Computed values

SOGGA gives Hf8Zn11GaAl12 (Fmmm) (remark: doubtful: the average over energy may be far from the value at the Fermi level itself, and can even change the other way) an electronic DOS in a window of about ±0.4 eV centered on the Fermi energy of 0.281 states/eV per atom.